Crystal & Symmetry & Case & Theory & Remark & Result \\
\hline
In₅Al₃Sb₈ & Cm & neutral aluminum self-interstitial, vs. pure elements, 48 atoms/cell & MACE-MPA-0 (machine-learned potential) & - & E_f 1.49 eV \\
chalcopyrite ZnSnAs₂ & I4̄2d & iron on the tin site, substitution level 1/10 & r²SCAN50 & doubtful: a hybrid seldom loses a moment, so this one has probably kept a false state from its start & net magnetic moment of the simulation cell (spin only) 0.000 μB; largest single-site spin moment (m_max) 3.488 μB \\
CdIn2S2Se2 & C2 & Pb substituting for In (site 1 of 2), 1 in 10 & r²SCAN+rVV10 & - & energy of substitution 1.64 eV \\
Na2InGaSe4 & I-4 & - & DFT-PBEsol & without LO-TO splitting & highest optical phonon frequency at Γ 248 cm⁻¹ \\
PtCoO₂ & R3̄m & aluminum on the platinum site, substitution level 1/7 & r²SCAN+SOC & doubtful & D(E) averaged from about 0.4 eV below to about 0.4 eV above E_F 0.216 states/eV per atom \\
Sr₂PtZn & Amm2 & mercury on the zinc site, substitution level 1/6 & DFT-r2SCAN & - & unit-cell edge length a 4.471 Å; unit-cell edge length b 4.513 Å; lattice constant c 11.43 Å; mean dopant-site bond length (CN = 2) 2.853 Å; relative change in volume per atom 0.775 % \\
Ag₂AlTeSe₄ & P1 & silicon on the aluminum site, substitution level 1/4 & DFT-HSE06 & - & D(E) averaged from about 0.4 eV below to about 0.4 eV above E_F 0.305 states/eV per atom \\
ScAgP₂Se₆ & - & sulfur on the selenium site in a sheet, substitution level 1/18 & HISS & - & ionization potential 6.71 eV \\
La4AgAl & P4/mmm & (101) surface, 10.9 Å film & r²SCAN-L & - & D(E) averaged from about 0.2 eV below to about 0.2 eV above E_F 1.254 states/eV per atom \\
LaNiGeN(1 0 0) surface & P4/nmm & 7.6 Å thin film & DFT-r2SCAN & - & D(E) averaged from about 0.2 eV below to about 0.2 eV above E_F 0.529 states/eV per atom \\
damiaoite (PtIn₂) & - & hafnium on the platinum site, substitution level 1/8 & DFT (LDA) & doubtful: it includes the strain energy of another functional's geometry & energy of substitution 3.20 eV \\
Au₁₂Ag₃Cu & P4/mmm & neutral copper on the silver site (site 2 of 2), supercell of 32 atoms & DFT-PBEsol & - & D(E) averaged from about 0.4 eV below to about 0.4 eV above E_F 0.291 states/eV per atom \\
MgHg2Zn2Te5 & R3m & Ga substituting for Hg (site 1 of 2), 1 in 8 & DFT-HSE06 & - & calculated widest DOS gap near the Fermi level E_F 0.740 eV; calculated gap between the highest occupied and lowest unoccupied levels 0.000 eV \\
In₇N₃P₃As & Cm & carbon on the phosphorus site (site 1 of 3), substitution level 1/6 & PET-OMAD-S (machine-learned potential) & - & energy of substitution 2.87 eV \\
Fe₃Co₂Ni₃(1 1 0) surface & P4mm & 5.2 Å thin film & DFT-PBEsol & - & ⟨d_NN⟩ 2.411 Å; geometric slab thickness excluding atomic radii 3.575 Å; shortest interatomic distance 2.382 Å \\
SrLaO₄(0 1 0) surface & Cm & 4.1 Å thin film & TASK & - & E_vac − E_F 4.24 eV \\
ZrPdSb & Pnma & - & HISS & - & D(E) averaged from about 0.4 eV below to about 0.4 eV above E_F 0.346 states/eV per atom \\
CrAl₃(0001) surface & P6₃/mmc & 6.8 Å thin film & WC & - & E_vac − E_F 4.28 eV \\
Cd6ZnSTe6 & P1 & Al substituting for Cd (site 3 of 6), 1 in 12 & DFT-r2SCAN & - & energy of substitution 1.03 eV \\
SrAg₂InGa & Imm2 & - & PET-OMat-S (machine-learned potential) & - & VRH shear modulus G 11.40 GPa; Young's modulus (Voigt–Reuss–Hill average) 31.64 GPa; Poisson's ratio (Hill) 0.388; longitudinal wave speed c_L in a polycrystal 3.050 km/s; transverse sound velocity v_t of the polycrystalline aggregate 1.307 km/s; Θ_D (elastic) 151.9 K \\
Rb₅ClI₄(1 0 0) surface & Immm & 10.0 Å thin film & DFT-r2SCAN & - & ionization potential 5.55 eV \\
LaLu₃O₄Bi₄S₈ & I4mm & - & SevenNet-0+D3(BJ) (machine-learned potential) & - & atomic volume 21.0 A^3/atom \\
BaCaMgZn & F4̄3m & neutral calcium on the magnesium site, vs. pure elements, 32 atoms/cell & DFT-r2SCAN & - & E_f 0.54 eV \\
Na₃InP₂O₈ & C2/m & - & evGW0@r²SCAN & - & calculated widest DOS gap near the Fermi level E_F 6.712 eV; calculated gap between the highest occupied and lowest unoccupied levels 6.712 eV \\